Computed values

| compound | space group | functional | result |
|---|---|---|---|
| SnTeSe3 | P63mc | r²SCAN+rVV10 | Vzz(Te) -0.41 ×10²¹ V/m²; η of the EFG at Te 0.00 |
| Ba7Au2N2 | C2/m | r²SCAN | Vzz(Au) -8.83 ×10²¹ V/m²; η of the EFG at Au 0.12; absolute value of eQV_zz/h at the gold nucleus 117 MHz; maximum gold nuclear quadrupole resonance (NQR) frequency 58.5 MHz |